Task: estimate the HSE06@PBE result for the Be_i^{0} defect in α-BeBr2 (simulation box of 30 atoms).
Answer: computed widest gap in the density of states around EF 4.714 eV and computed occupied-unoccupied gap 4.714 eV

Q: What does DFT (PBEsol) give for ordered LiCl0.5Br0.5 (P3m1, No. 156)?
A: The formation energy is -1.76 eV per atom.

Task: estimate the HSE06 hybrid DFT result for the N_O defect (4-fold site) in Ba2ZrPbO6 (I4/m, No. 87) (x_N = 16.7%) (remark: doubtful).
Answer: computed widest gap in the density of states around EF 0.865 eV

Q: What does GFN1-xTB (tight binding) give for SnGeSi10 (Pm)?
A: The mixing enthalpy with respect to Pm GeSi5 and Pm SnSi5 is -13.02 meV/atom.

Task: estimate the PET-OMat-S (machine-learned potential) result for In2Ga3AlSb6 (Cm, No. 8).
Answer: volume per atom 32.2 Å3/atom

Q: What does PET-MAD-S 1.6 (machine-learned potential) give for the La_i^{0} defect in rock salt LaSe (Fm-3m, No. 225) (supercell of 32 atoms, under lanthanum-rich conditions)?
A: The E_f is 5.40 eV.

Task: estimate the PET-OMat-S (machine-learned potential) result for the (0001) surface of MnFe2 (P-3m1) (4.8 Å film).
Answer: E_surf 2.77 J m⁻²

Task: estimate the DFT (PBE) result for a film with its surfaces parallel to the (110) planes of ScSe (thickness ≈ 12 Å).
Answer: density of states within about 0.2 eV of the Fermi energy 0.584 states/eV per atom

Task: estimate the PW91 result for a freestanding sheet of 1T-FeCl2 (P-3m1, No. 164) (4L).
Answer: density of states within about 0.2 eV of the Fermi energy 0.763 states/eV per atom, spin polarization around the Fermi energy -100 % and highest spin magnetic moment among all atomic sites 3.531 μ_B

Q: What does DFT (PBEsol) give for the Vac_In^{0} defect (6-fold site) in orthorhombic Ba2In2O5 (simulation box of 36 atoms)?
A: The average outward breathing displacement of the defect's nearest neighbours is 0.172 Å and the maximum atomic displacement in the host lattice is 0.329 Å.

Q: What does r2SCAN meta-GGA give for SrAlSiH (P3m1)?
A: The volume per atom is 19.1 Å3/atom.

Task: estimate the DFT (PBE) result for the Vac_Si^{0} defect (site 1 of 2) in ordered Si0.375Ge0.625 (P-42m, No. 111) (Si-rich chemical potentials, 32 atoms per supercell, biaxial ε∥ = -1% in (001)).
Answer: E_f 2.52 eV

Task: estimate the rev-vdW-DF2 result for a freestanding sheet of BiI3-type FeCl3 (layer number N = 1) (remark: not the ground state).
Answer: net magnetization 1.25 μB/atom

Q: What does DFT (PBE) give for the (110) zinc blende ZnTe surface (slab thickness = 8.5 Å) (remark: doubtful: it includes the strain energy of another functional's geometry)?
A: The E_surf is 0.27 J m⁻².
In the lab, it shows a surface energy of 0.56 J/m² ((110) face, fracture energy, fracture experiments).

Q: What does PBE+D3(BJ) give for the (010) surface of Ga2AsP (Cm) (17.6 Å film)?
A: The E_vac − E_CBM is 3.83 eV.

Task: estimate the DFT (PBE) result for ordered Ti0.5Zr0.5SiO4 (I-4, No. 82).
Answer: computed band gap 2.45 eV